| Compound | Space group | Case | Method | Remark | Result |
|---|---|---|---|---|---|
| ordered ZnS₀.₂Se₀.₆Te₀.₂ | R3m, No. 160 | - | r2SCAN | - | average DOS within approximately ±0.2 eV of the Fermi level 0.151 states/eV per atom |
| TiIrRhGa | I4̄m2, No. 119 | - | AM05 | - | average DOS within approximately ±0.2 eV of the Fermi level 0.266 states/eV per atom; mean Fermi speed 6.710 10⁵ m/s |
| WNi₃Cd₂ | P4/mmm, No. 123 | - | HSE06 | - | average DOS within approximately ±0.2 eV of the Fermi level 0.437 states/eV per atom |
| MoCu₃ | Pm3̄m, No. 221 | - | PBEsol | not the ground state | average DOS within approximately ±0.2 eV of the Fermi level 1.803 states/eV per atom; mean Fermi speed 1.665 10⁵ m/s; spin polarization ratio near the Fermi energy -42.42 %; largest atomic spin magnetic moment 0.780 Bohr magnetons |
| YScAg2 | Fm-3m | - | HSE06 | - | average DOS within approximately ±0.2 eV of the Fermi level 0.539 states/eV per atom; mean Fermi speed 6.048 10⁵ m/s; isotropic shear modulus μ (Hill approximation) 24.68 GPa; Young's modulus (Voigt–Reuss–Hill average) 66.63 GPa; C11 99.47 GPa; C12 61.15 GPa |
| YGa₃ | Pm3̄m, No. 221 | - | HSEsol | - | average DOS within approximately ±0.2 eV of the Fermi level 0.369 states/eV per atom; mean Fermi speed 7.838 10⁵ m/s |
| WTiS2Se2 | R3m | on the lattice of WSnS2Se2 | r²SCAN+rVV10 | - | average DOS within approximately ±0.2 eV of the Fermi level 0.406 states/eV per atom |
| TiNbMoCu | F4̄3m, No. 216 | +1% biaxial strain parallel to (001) | AM05 | - | average DOS within approximately ±0.2 eV of the Fermi level 0.994 states/eV per atom; mean Fermi speed 3.353 10⁵ m/s; energy difference ΔE with respect to the unstrained lattice 1.341 meV atom⁻¹; half-trace of the in-plane stress tensor (compression negative) 1.663 GPa |
| TaPd5 | Cmmm | +2.4% biaxial strain in the (010) plane, other dimensions held | GAM | - | average DOS within approximately ±0.2 eV of the Fermi level 0.580 states/eV per atom; energy difference ΔE with respect to the unstrained lattice 18.02 meV atom⁻¹; half-trace of the in-plane stress tensor (compression negative) 7.328 GPa |
| Ca₂La₄CoNi₃ | Cm, No. 8 | +2% biaxial strain in (001), no Poisson relaxation | r2SCAN | - | average DOS within approximately ±0.2 eV of the Fermi level 0.853 states/eV per atom; energy difference ΔE with respect to the unstrained lattice 6.614 meV atom⁻¹; half-trace of the in-plane stress tensor (compression negative) 1.868 GPa |
| MgRhZn | Imma, No. 74 | with the lattice vectors of MgAgZn | mBEEF | - | average DOS within approximately ±0.2 eV of the Fermi level 0.773 states/eV per atom |
| NbP | Cmcm | - | HSEsol | - | average DOS within approximately ±0.2 eV of the Fermi level 0.391 states/eV per atom; mean Fermi speed 5.062 10⁵ m/s |